Calculated properties

When the intermediate for Si-O bond breaking in SiGe wet etching by aqueous F⁻ (cluster model SiH(GeH<sub>3</sub>)<sub>2</sub>-OH) (3 further explicit waters, etchant at 1 mol/L, associative path; at this point: adduct) is calculated with ωB97M-V/SMD//B3LYP-D4, the Si-O Wiberg bond order (bond to the leaving group) is 0.67, the intrinsic atomic orbital charge on the central Si is 0.99 e, the intrinsic atomic orbital charge on the leaving O is -0.88 e and the Si-F Wiberg bond order (new bond) is 0.37.
We ran r²SCAN ΔSCF on HSE06 geometries on an added F atom (bonded to 2 In at 2.13 to 2.32 Å and 1 Ga at 2.17 Å; 2.8 Å into the amorphous In3GaZn2O8 from the interface) at an O vacancy with added F (charge +1; 2.8 Å into the amorphous In3GaZn2O8 from the interface) in a stack of HfO<sub>2</sub> on In<sub>3</sub>GaZn<sub>2</sub>O<sub>8</sub> (both amorphous) (remark: atoms' shifts narrowly missed their lab check; one small model of the interface) and found that its core-level F 1s binding energy (from the valence band maximum of amorphous In3GaZn2O8, calibrated to one measured line) is 683.87 eV.
When substitutional N on an O site with added H near the amorphous HfO<sub>2</sub>/amorphous InGa<sub>3</sub>Zn<sub>2</sub>O<sub>8</sub> interface (0.6 Å deep in a-InGa<sub>3</sub>Zn<sub>2</sub>O<sub>8</sub>, measured from interface 1) is calculated with DFT-HSE06 (remark: one site in one model; not checked against measurements), the binding energy (positive if bound) relative to a free H atom (charge 0 before and after) is 4.57 eV and the binding energy (positive if bound) relative to a free H atom (Fermi level at the CBM of amorphous InGa3Zn2O8) is 4.12 eV.
We ran RPBE at r²SCAN's lattice on a phosphorus-for-germanium substitution in alpha-quartz germanium dioxide (P3<sub>1</sub>21) (charge +1, C2 symmetry, local vibrational mode: the highest of 9) (remark: its lab check passed, but had no case like this) and found that its harmonic wavenumber is 1032 cm-1.
We ran HSE06 on r²SCAN geometries on 4H-SiC (space group P6₃mc) in which S replaces 2.78% of the C atoms (1.3×10²¹ cm⁻³) (supercell with periodic neutral dopants, hexagonal site, 4 nearest-neighbour Si, lattice vectors of the undoped host (r2SCAN), site symmetry m, scalar-relativistic (no SOC)) (remark: not checked against measurements; another form is close in energy, and other methods may prefer it) and found that its shift of the valence band edge on doping (aligned at the host's cores) is -0.064 eV, its spectral weight kept by the valence band edge is 98 % and its share of the valence band edge on S is 3.0 %.
We ran G0W0@ωB97X-D3(BJ)//ωB97X-D3(BJ) on gaseous MoO2Cl2(NMe3) (name: dichlorodioxo(trimethylamine)molybdenum) (remark: not checked against measurements) and found that its binding energy of occupied level 19 (counted from the highest, with levels of like energy grouped) is 24.3 eV, its binding energy of occupied level 20 (counted from the highest, with levels of like energy grouped) is 28.3 eV and its binding energy of occupied level 21 (counted from the highest, with levels of like energy grouped) is 30.0 eV.
We ran PBE0-D3(BJ)//ωB97X-D3(BJ) on the gas-phase protolysis ScBr3 + CH3C(O)OH → Sc(CH3C(O)O)Br2 + HBr (remark: the same calculation in ωB97M-V missed its lab check on transition metals' reaction enthalpies) and found that its reaction enthalpy at 298 K is -63.7 kJ/mol.
When a Ga atom (bonded to 4 O; 2.51 Å from the defect) at interstitial H (charge +1; as a hydroxyl; nearest metals Ga at 2.5 Å, Zn at 2.6 Å, Ga at 3.2 Å, Zn at 3.3 Å and Ga at 3.3 Å) in amorphous gallium-zinc oxide (2:1 Ga:Zn) is calculated with HSE06 on r²SCAN geometries (remark: such values missed their lab check; a learned potential made the glass; includes a lasting rearrangement of the glass), the quadrupole coupling C_Q of ⁷¹Ga is -14.3 MHz.
We ran optB88-vdW//rev-vdW-DF2 on MoOF<sub>4</sub>* → MoF<sub>4</sub>* + O* on Mo(110) with 10.7 × 10¹⁴ O atoms/cm² present beforehand (1.12 nm² of surface per periodic cell) (remark: the same calculation in rev-vdW-DF2 missed its lab check on clean surfaces' barriers; the layer has a lower arrangement that the search missed; the layer rearranges into a higher form than its reference, and a lower one may exist) and found that its energy of the transition state relative to the gas-phase reactant is -0.84 eV and its energy of the transition state less that on the clean surface, both relative to the gas is 2.75 eV.
We ran rev-vdW-DF2 on an ordered monolayer of the phosphonic acid C11H26NO3P (R-PO(OH)2 → RPO3H* + ½ H2, R = 11-aminoundecyl) on clean RuAl(110) surface (3.99 molecules/nm², 1 per cell) (remark: this kind of calculation missed its lab check; r2SCAN+rVV10's magnetism here may be an artefact) and found that its monolayer thickness (from the uncoated surface's top atom to the molecules', not counting H) is 13.5 Å.
When one impact of a neutral 25 eV Ar atom on clean TiN(100) surface (along the surface normal, targeted 0.1 Å off the highest Ti atom, path 0.10 Å from Ti (0.2 Å deep) and 0.10 Å from N (2.2 Å deep), 0 K slab, depth zero at the host's highest atom, positive downward) is calculated with r²SCAN molecular dynamics (remark: one trajectory, not a mean), the kinetic energy of the projectile (at 1.2 fs) is 25.03 eV, the kinetic energy of the projectile (at 7.1 fs) is 25.01 eV, the kinetic energy of the projectile (at 13 fs) is 24.97 eV, the kinetic energy of the projectile (at 18.9 fs) is 24.24 eV, the kinetic energy of the projectile (at 25.2 fs) is 15.99 eV and the kinetic energy of the projectile (at 29.9 fs) is 2.54 eV.
We ran HSE06 on r²SCAN geometries on a Ga atom (neighbours O at 1.81, 1.82 and 1.82 Å; H at 1.74 Å; nearest metal Ga at 3.03 Å; 1.74 Å from the defect) at an O vacancy holding one H (charge +1; as H on metal; the missing O was bonded to 2 Ga and 1 Zn; nearest metals Ga at 1.9 Å, Ga at 2.0 Å, Zn at 2.6 Å, Zn at 3.0 Å and Zn at 3.4 Å) in amorphous gallium-zinc oxide (1:5 Ga:Zn) (remark: such values missed their lab check; a learned potential made the glass) and found that its quadrupole coupling C_Q of ⁷¹Ga is 30.6 MHz and its field-gradient asymmetry η is 0.51.